Formula, Symmetry, Functional, Unsigned quadrupole coupling constant (QCC) of Co [MHz], max. NQR freq. (Co) [MHz], V_zz(P) [×10²¹ V/m²], EFG asymmetry parameter η at the P site
triclinic C₁₀H₁₂CoNO₇P, P1̄, r²SCAN+rVV10, 99.4, 20.5, 1.08, 0.71